First-principles data

When HCOOH on unpassivated, bare Ru(0001) (adsorbed as the whole molecule, 0.99 per square nanometre) is calculated with rev-vdW-DF2 (remark: the same calculation in r2SCAN+rVV10 missed its lab check; at best metastable, as a reacted form is lower in r2SCAN+rVV10), the binding energy to the surface (negative if bound) is -0.84 eV.
When an adatom of Cl on free-standing monolayer SnS (puckered) is calculated with HSE06 (remark: such values missed their lab check), the (-/+) CTL above the VBM is 0.90 eV, the (-/+) CTL below the CBM is 1.33 eV and the Fermi-level position of the +1/-1 charge-state transition, with the vacuum level as zero is -4.31 eV.
We ran DD-r2SCAN + one-dimensional multiphonon theory with HSE06 coupling on cobalt at a substitutional site (Co_Si) in diamond cubic silicon (net magnetization 1 μB (q = 0), 2 μB (q = -1)) (remark: may be a broken-symmetry spin state; from an extrapolated curve; other routes probably dominate; such values missed their lab check badly, and real capture can be far faster) and found that its direct multiphonon electron capture cross-section at 300 K, charge state 0 is 6.1e-21 cm² and its hole trapping cross-section at 300 K, direct multiphonon mechanism, trap charge -1 before capture is 2.8e-19 cm².
We ran r²SCAN on an O atom (bonded to 2 In and 1 Zn; 3.16 Å from the defect) at interstitial H (charge +1; as a hydroxyl; nearest metals Ga at 2.5 Å, Ga at 2.6 Å, In at 2.6 Å, In at 2.7 Å and In at 2.7 Å) in a-InGaZnO₄ (cooling rate 3 K/ps) (remark: such values missed their lab check; a learned potential made the glass) and found that its ¹⁷O quadrupole coupling constant (C_Q) is 4.40 MHz and its asymmetry parameter η of the electric field gradient tensor is 0.85.
We ran r2SCAN-D4//ωB97X-D3(BJ) on the gas-phase silylation Rh(CH2CHCHCH2)Cp + SiH4 → Rh(CH2CHCHCH2)(SiH3) + CpH (remark: not checked against measurements) and found that its heat of reaction ΔH at 298 K is 185.1 kJ mol⁻¹.
We ran r2SCAN + a Boltzmann size-effect model on B2 ScRu [Pm-3m] (averaged over orientations, single crystal with fully diffuse surfaces) (remark: not checked against measurements; its bulk resistivity comes from a calculation that missed its lab check) and found that its resistivity of a 5 nm wide square wire at 295 K is 21.0 micro-ohm cm, its resistivity of a 10 nm wide square wire at 295 K is 13.8 micro-ohm cm, its resistivity of a 20 nm wide square wire at 295 K is 10.1 micro-ohm cm and its resistivity of a 50 nm wide square wire at 295 K is 7.96 micro-ohm cm.
We ran r2SCAN+rVV10 in VASP on InMe3 adsorbed on a free monolayer of h-BN (coverage 0.74 per nm², intact) (remark: not checked against measurements) and found that its binding energy to the surface (negative if bound) is -0.61 eV.
We ran r²SCAN on an In atom (bonded to 4 O and 1 H; to 5 O without the defect; 1.95 Å from the defect) at an O vacancy holding one H (charge -1; as H on metal; the missing O was bonded to 3 In and 1 Zn; nearest metals Zn at 1.9 Å, In at 2.2 Å, In at 2.2 Å, In at 2.8 Å and Zn at 3.5 Å) in amorphous phase of In-Ga-Zn-O with 2:1:1 cation stoichiometry (remark: not checked against measurements; a learned potential made the glass; it may ionize in a larger cell; metals trap two of the electrons, and in HSE06 such forms are almost never as stable as charge +1; without the cell's charged background, about 0.2 eV higher per unit of positive charge; with the core hole its sign may differ) and found that its initial-state In 1s core-level binding energy shift relative to the In average in the defect-free film is 0.27 eV and its initial-state ΔBE(In 1s) vs. the same atom without the defect is 0.30 eV.
We ran HSE06 on arsenic at the indium position (As_In) in bixbyite indium oxide (most stable geometry for each charge state) (remark: not checked against measurements) and found that its lowest of the three principal elastic dipole components, charge +2, Fermi level pinned to the VBM (positive = lattice dilation) is -11.9 eV, its intermediate principal value of the elastic dipole tensor (positive = expansive) for charge state +2, Fermi level at the VBM is -11.9 eV and its highest elastic dipole principal value for the defect with charge +2, Fermi level at the top of the valence band (expansion positive) is -4.7 eV.
When the etch step (*O)2SiF2 + HCl(g) → (*O)SiClF2 + *OH (HCl breaking the Si-O back bond; once the site has reacted with 1 HF) on amorphous SiO2 with 4.1 OH per nm² (at a site where one Si atom starts bonded to F at 1.57, F at 1.57, O at 1.61, O at 1.61 Å, 1.45 nm² cell) is calculated with HSE06-D3(BJ)//r2SCAN+rVV10 (remark: r2SCAN+rVV10 missed its lab check on barriers; one patch of a glass that a learned potential made; one site of one small amorphous model; the surface is metastable, as it has a lower form), the reaction barrier with respect to the adsorbed reactant is 1.41 eV, the transition state energy with respect to the separated reactants is 0.91 eV and the activation barrier in the reverse direction is 0.96 eV.
When a free-standing 0.57 nm diameter [010] nanowire of PtSi [Pnma] (6 atoms per repeat, as Pt3Si3) is calculated with RPBE on rescaled r2SCAN geometries (remark: run without spin, though it may be magnetic), the electronic density of states at the Fermi energy, N(EF) is 0.931 states/(eV atom).
When the (100) 180° domain wall in tetragonal PbTiO₃ (held at its room-temperature lattice) is calculated with r2SCAN+rVV10 (remark: this method missed its lab check), the domain wall width (2ξ, tanh profile) is 3.6 angstrom.
When isolated K atom on substrate-free 1H-TaS₂ single layer with a through-thickness S divacancy, one S atom missing from each face at the same lateral site (adatom at its binding site) is calculated with rev-vdW-DF2 (remark: the same calculation in r2SCAN+rVV10 missed its lab check), the out-of-plane distance from the centre plane of the sheet is 3.31 angstrom.
When H interstitial in amorphous In-Sn-Zn-O (In:Sn:Zn = 3:1:2) (145-atom supercell, sample 1, EF at the CBM, referenced to ½H₂) is calculated with r²SCAN (remark: a learned potential made the glass; not checked against measurements), the E_f at the most stable site (q = +1) is -1.50 eV and the defect formation energy at the lowest-energy site (q = -1, only the hydride counted for q = -1) is 1.27 eV.
We ran r²SCAN on Si₃N₄ (silicon nitride) [P6₃/m] (β-Si₃N₄-type phase, compressive loading in the [0001] direction, remaining stresses relaxed to zero) and found that its [21̄1̄0] lateral strain at a longitudinal compressive strain of 0.8% is 0.1 %, its [21̄1̄0] lateral strain at a longitudinal compressive strain of 2% is 0.4 %, its [21̄1̄0] lateral strain at a longitudinal compressive strain of 4% is 0.7 %, its [21̄1̄0] lateral strain at a longitudinal compressive strain of 6% is 1.0 %, its [21̄1̄0] lateral strain at a longitudinal compressive strain of 8% is 1.4 % and its [21̄1̄0] lateral strain at a longitudinal compressive strain of 10% is 1.7 %.
We ran r²SCAN on an In atom (bonded to 5 O; to 6 O without the defect; 3.92 Å from the defect) at interstitial H (charge -1; as a hydroxyl; nearest metals In at 2.6 Å, In at 2.6 Å, In at 2.7 Å, Ga at 2.8 Å and Ga at 2.9 Å) in a-InGaO (In:Ga = 3:1) (remark: such values missed their lab check, which had only other elements; a learned potential made the glass; it may ionize in a larger cell; metals trap two of the electrons, and in HSE06 such forms are almost never as stable as charge +1; the sign means little, as η is near 1) and found that its ¹¹⁵In NQCC (C_Q) is -255 MHz and its asymmetry parameter η of the electric field gradient tensor is 0.95.
We ran r2SCAN+rVV10 on polar orthorhombic (Pca21) Hf0.5Zr0.5O2 with La on 6.25% of the cation sites and compensating vacancies on 1.56% of the O sites ((001) film at +2% biaxial strain, one quasi-random Hf15Zr15La2O63 cell, single domain, axis 1 the long one and 3 along the polarization as counted from fluorite) and found that its clamped-ion piezoelectric constant e33 is 0.56 C/m², its piezoelectric tensor component e33, internal-displacement contribution is -2.68 C/m² and its clamped-ion elastic stiffness C33 is 404 GPa.
We ran r2SCAN+rVV10 on tetragonal (P42/nmc) Hf0.5Zr0.5O2 with Y on 12.5% of the cation sites and compensating vacancies on 3.12% of the O sites (clamped to the polar phase's (001) plane at 0% biaxial strain, in its own lowest orientation, one quasi-random Hf14Zr14Y4O62 cell) (remark: this method missed its lab check; the tetragonal cell is distorted, and is tetragonal only on average) and found that its mean strain-clamped static permittivity, electronic plus ionic is 28.7, its out-of-plane static dielectric constant (constant strain, c axis in plane) is 31.1, its lowest eigenvalue of the clamped static dielectric tensor is 23.3, its intermediate principal value of the clamped static dielectric tensor is 29.7 and its maximum principal value of the clamped static dielectric tensor (constant strain) is 33.1.
We ran r2SCAN ΔSCF on HSE06 geometries on a Ge atom (bonded to 4 Si at 2.37 to 2.40 Å; 2.2 Å into the Si0.75Ge0.25 from the interface) in a stack of SiO2 on Si0.75Ge0.25(001) strained to Si (remark: atoms' shifts narrowly missed their lab check; one small model of the interface; the alloy is an ordered stand-in) and found that its Ge 2p core-level shift with respect to the mean binding energy in the Si₀.₇₅Ge₀.₂₅ interior is -0.06 eV.
We ran LDA on r2SCAN+rVV10 geometries on a free-standing Hf₀.₅Zr₀.₅O₂ slab (parent phase: tetragonal P42/nmc, orientation: (100), cation layers: 8) (Miller indices referred to a 3.6 × 3.6 × 5.2 Å cell, alternating Hf and Zr planes, 1 O each replaced by 2 F per surface per 37 Å² cell) (remark: not checked against measurements) and found that its parent bulk phase energy with the monoclinic (P21/c) bulk set to zero is 84.5 meV per cation.
We ran ωB97M-V//r2SCAN+rVV10 on the reaction Hf(CH3)* + F* + CH4(g) → Hf(CH3)2* + HF(g) at a top Hf atom (originally bonded to 5 F and 1 O) on am-HfO₂ with 6.7 F per nm² of surface (1.19 nm² surface cell) (remark: not checked against measurements; a state may be metastable; one patch of a glass that a learned potential made; the surface is metastable, as it has a lower form) and found that its reaction energy of the ligand's uptake is 2.68 eV.
When the surface reaction Rh(CH₃)Cl₂(ads) + H(ads) → RhCl₂(ads) + CH₄(ads) on Rh(111) is calculated with rev-vdW-DF2 (remark: this method puts whole depositions too far uphill), the ΔE of reaction with adsorbates at infinite separation is -0.15 eV.
When single Ni atom on freestanding monolayer 1H-WS₂ with an O_S substitutional defect in the upper face (adatom binding site reached from the lower side) is calculated with r2SCAN+rVV10, the electrons lost by Ni according to Bader charge analysis is 0.38 e, the Ni magnetic moment (Hirshfeld) is 0.00 μB, the net spin magnetization is 0 μB, the distance of closest approach between Ni and S atoms is 2.10 angstrom and the distance of closest approach between Ni and W atoms is 2.52 angstrom.
When w-AlN:Lu with Lu at 16.7% of cation sites ((0001) film, -1% biaxial strain, Al₄₀Lu₈N₄₈ SQS cell, homogeneous polarization switching via the h-BN-like structure) is calculated with r2SCAN+rVV10 (remark: this method missed its lab check; real films switch at far lower fields), the intrinsic Ec from the steepest slope of the path (forward) is 37.1 MV/cm and the backward intrinsic coercive field (maximum-slope estimate from the switching path) is 36.9 MV/cm.
When Ca/Ta co-substituted wurtzite GaN with cation-site fractions of 25% Ca and 12.5% Ta (zero stress, single Ga₃₀Ca₁₂Ta₆N₄₈ SQS, monodomain state) is calculated with LDA (remark: not checked against measurements; functionals disagree widely), the 33 component of the piezoelectric stress tensor e is 0.57 C/m².
When the reaction Ir(MeCp)(chd)(g) + 15/2 H2(g) → Ir(s) + C6H6(g) + 6 CH4(g) (chd: 1,3-cyclohexadiene) is calculated with RPBE//rev-vdW-DF2 (remark: this method missed its lab check, putting depositions too far uphill), the ΔE_elec of reaction is -8.02 eV, the reaction free energy at 200 °C with each gas at 1 bar is -6.57 eV, the reaction free energy at 300 °C with each gas at 1 bar is -6.49 eV and the reaction free energy at 400 °C with each gas at 1 bar is -6.38 eV.
When the reaction Ti(N(CH3)2)2Cl2* + Al(N(CH3)2)2* → Al(N(CH3)2)2Cl* + Ti(N(CH3)2)2Cl* on Al-terminated γ-TiAl(110) is calculated with r2SCAN+rVV10//rev-vdW-DF2 (remark: the same calculation in rev-vdW-DF2 missed its lab check; the energy of spin polarization is rev-vdW-DF2's; close to its periodic image, so may depend on the cell's size; a lower minimum lies just before the saddle; the slab's lower magnetic state isn't used), the activation barrier with respect to the separately adsorbed reactants is 0.61 eV.
We ran r²SCAN on an O atom (bonded to 1 Ga and 3 Zn; 3.22 Å from the defect) at an O vacancy holding two H (charge +2; as one H on metal and a hydroxyl; the missing O was bonded to 4 Zn; nearest metals Zn at 2.1 Å, Zn at 2.2 Å, Zn at 2.3 Å, Zn at 2.8 Å and Zn at 3.7 Å) in a-GaZnO (Ga:Zn = 1:5) (remark: such values missed their lab check; a learned potential made the glass) and found that its ¹⁷O quadrupole coupling constant (C_Q) is -2.79 MHz and its asymmetry parameter η of the electric field gradient tensor is 0.65.
We ran r²SCAN on an extra In atom in organosilicate glass (SiCOH) with two methyl groups to three Si (charge 0, mean over cells' lowest sites) (remark: this method missed its lab check; the glass is a bond-switching model) and found that its distance from In to its nearest neighbor is 2.94 angstrom.
When the first intermediate in the aqueous cleavage of the Si-N bond of SiF3-NHSiH3 (a cluster model of silicon nitride) by OH⁻ with N(CH3)4⁺ (3 further explicit waters, etchant at 1 mol/L, its parts already together, associative path; at this point: adduct) is calculated with ωB97M-V/SMD//B3LYP-D4, the Wiberg index of the scissile Si–N bond to the leaving group is 0.74, the IAO atomic charge at the Si centre is 1.95 e, the net atomic charge of the leaving N from IAO population analysis is -1.19 e and the Wiberg index of the Si–O bond just formed is 0.69.
When a cluster of 4 Ir atoms on a MoSe₂ monolayer (putative global minimum, unreacted with the surface) is calculated with HSE06+D3(BJ)//r2SCAN+rVV10 (remark: the same calculation in r2SCAN+rVV10 missed its lab check; the program warned about an electronic state), the binding energy per atom relative to free atoms (positive = bound) is 4.05 eV.
We ran transition-state theory on optB88-vdW//r2SCAN+rVV10 on the reaction O-H* + TiCl4 → O-TiCl3* + HCl at a full inhibitor layer of butanethiol (bound by BuSH + OH* → C4H9S* + H2O; 2.7 per nm²) on amorphous TiO₂ film surface with an areal OH density of 4.1/nm² (lateral cell area 1.46 nm², under 10 Pa of gas) (remark: not checked against measurements; an unconfirmed saddle; one patch of a glass that a learned potential made; the separated products may be too high; with estimated vibrations) and found that its log10(r_net / s⁻¹) per site at 150 °C, competing reactions neglected is 3.2, its log10(r_net / s⁻¹) per site at 250 °C, competing reactions neglected is 4.2 and its log10(r_net / s⁻¹) per site at 350 °C, competing reactions neglected is 4.2.